PBE+U gives Ca$_{5}$V$_{5}$O$_{14}$ (#1) an enthalpy of formation of -2.9 eV per atom.